Simulation summary

crystal & symmetry & system & theory & result \\
\hline
Mg2Ag5Cu & Pbam & - & AM05 & electronic density of states near the Fermi level (within about 0.4 eV) 0.284 states/eV per atom \\
Nb5Ru & Cmmm & - & GGA-PBEsol & electronic density of states near the Fermi level (within about 0.4 eV) 0.814 states/eV per atom \\
Ta2AlC MAX phase & - & Mn on the Al site (Mn(Al)), doped with 12.5% manganese & r²SCAN & electronic density of states near the Fermi level (within about 0.4 eV) 0.332 states/eV per atom; spin polarization near the Fermi level -1.20 %; total magnetization of the cell 4.102 μB; maximum local spin moment 4.020 μB \\
Ta3WCr8 & P3m1 & - & HSE06 & electronic density of states near the Fermi level (within about 0.4 eV) 0.648 states/eV per atom \\